First-principles data

- SbP<sub>3</sub>N<sub>4</sub> (Cm, monoclinic): DFT-r2SCAN d<sub>avg</sub> (P site to first-shell neighbours) 1.699 Å
- CrCu2ZnN (P4/mmm), -1.5% biaxial strain in the (001) plane: DFT-HSE06 magnetic moment 0.63 Bohr magnetons per atom
- Mg4La4CdAg3In4 (P-43m): DFT-HSE06 density of states N(E) averaged over approximately E<sub>F</sub> ± 0.4 eV 0.317 states/eV per atom, isotropic shear modulus μ (Hill approximation) 16.24 GPa, VRH Young's modulus 44.26 GPa, C<sub>11</sub> 65.37 GPa, C<sub>12</sub> 48.04 GPa, C<sub>44</sub> 24.69 GPa
- Cs2SnPbSe6 (P1), -2% biaxial strain in the (001) plane: DFT-r2SCAN lattice constant a 7.135 Å, b-axis lattice constant 7.396 Å, lattice constant c 8.285 Å, theoretical density 4.884 g cm⁻³, mean nearest-neighbour distance 2.773 Å, min. Se–1NN distance 2.383 Å